formula, space group, system, functional, remark, result
hexagonal ordered Zr₆CoAl₀.₅In₀.₅Sb, "P-6, hexagonal", -, GGA-PBEsol, -, density of states within about 0.4 eV of the Fermi level 0.954 states/eV per atom; energy of mixing from Zr6CoAlSb and Zr6CoInSb in the P-62m structure 1.155 meV/atom
trigonal Sn₆C₅Ge, "P3m1, trigonal", "Al substituting for Sn (site 2 of 6), 1 in 18", GGA-PBEsol, -, density of states within about 0.4 eV of the Fermi level 0.111 states/eV per atom
trigonal HfZr₂CN₂, "P-3m1, trigonal", -, RPBE, -, density of states within about 0.4 eV of the Fermi level 0.286 states/eV per atom
TiSb2, I4/mcm, "Cd substituting for Sb, 1 in 16", r²SCAN, -, density of states within about 0.4 eV of the Fermi level 0.512 states/eV per atom
RhNiAs, P4/nmm, -, rev-vdW-DF2, -, density of states within about 0.4 eV of the Fermi level 0.249 states/eV per atom
rock-salt lutetium monosulfide, "Fm-3m, cubic", "neutral interstitial B atom, 32-atom cell", GGA-PBE, -, density of states within about 0.4 eV of the Fermi level 0.368 states/eV per atom
TiVSi4, C2, "Mn substituting for Ti, 1 in 6", GGA-PBEsol, -, density of states within about 0.4 eV of the Fermi level 0.481 states/eV per atom; spin polarisation near the Fermi level -4.16 %; net spin moment of the cell 1.527 μB; largest spin moment on one atom 1.288 μB
trigonal SrAl₂Si₂, "P-3m1, trigonal", "neutral antisite Sr on the Al sublattice, 45-atom cell", r²SCAN, -, density of states within about 0.4 eV of the Fermi level 0.141 states/eV per atom
HfTiSi4, F222, -, GGA-PBE, -, density of states within about 0.4 eV of the Fermi level 0.348 states/eV per atom
CSi7, Pm, -, GGA-PBE, -, density of states within about 0.4 eV of the Fermi level 0.058 states/eV per atom
tetragonal copper monoxide (CuO), "P4₂/mmc, tetragonal", "N substituting for O, 25% N", LDA (VWN), -, density of states within about 0.4 eV of the Fermi level 0.461 states/eV per atom
SrCuSb, P63/mmc, -, r²SCAN, -, density of states within about 0.4 eV of the Fermi level 0.183 states/eV per atom
trigonal IrCo₂Pt₃, "P-3m1, trigonal", "Pd substituting for Pt (next to 3 Co, 3 Ir and 6 Pt), 16.7% Pd", LDA (VWN), -, density of states within about 0.4 eV of the Fermi level 1.262 states/eV per atom; spin polarisation near the Fermi level -32.77 %; net spin moment of the cell 8.256 μB; largest spin moment on one atom 1.866 μB
Zr₂CSn MAX phase, -, "N substituting for C, 1 in 8", GGA-PBE, -, density of states within about 0.4 eV of the Fermi level 0.407 states/eV per atom
orthorhombic IrPtSi₂, "Pmn2₁, orthorhombic", -, rev-vdW-DF2, -, density of states within about 0.4 eV of the Fermi level 0.151 states/eV per atom; shear modulus (Hill average) 98.97 GPa; Young's modulus (Hill average) 255.6 GPa
TaWSi4, C2/m, "neutral Si vacancy (next to 5 Si, 3 Ta and 2 W), 36-atom cell", r²SCAN, -, density of states within about 0.4 eV of the Fermi level 0.297 states/eV per atom
tetragonal ordered Hf₀.₂₅Ti₀.₇₅, "P4/mmm, tetragonal", "Mo substituting for Hf, 1 in 8", GGA-PBE, -, density of states within about 0.4 eV of the Fermi level 1.675 states/eV per atom
L10 CuPd, -, -, GGA-PBEsol, doubtful, density of states within about 0.4 eV of the Fermi level 0.668 states/eV per atom
orthorhombic CoPtRhCuAl₈, "Cmmm, orthorhombic", -, GGA-PBEsol, -, density of states within about 0.4 eV of the Fermi level 0.413 states/eV per atom
D022 niobium trialuminide, "I4/mmm, tetragonal", -, GGA-PBE, -, density of states within about 0.4 eV of the Fermi level 0.152 states/eV per atom
tetragonal Sc₂PCl₃, "P4/mmm, tetragonal", "Hf substituting for Sc, 1 in 8", GGA-PBEsol, -, density of states within about 0.4 eV of the Fermi level 0.268 states/eV per atom
rhombohedral Si₄CGe₃, "R3m, rhombohedral", "neutral Si vacancy defect (site 1 of 4), 32-atom cell", r²SCAN, -, density of states within about 0.4 eV of the Fermi level 0.189 states/eV per atom
Sr2TiNbO6, P4/mmm, -, GGA-PBE, -, density of states within about 0.4 eV of the Fermi level 0.204 states/eV per atom
rhombohedral zinc silicon diarsenide (ZnSiAs₂), "R3m, rhombohedral", "Ga substituting for Zn, 25% Ga", GGA-PBE, -, density of states within about 0.4 eV of the Fermi level 0.190 states/eV per atom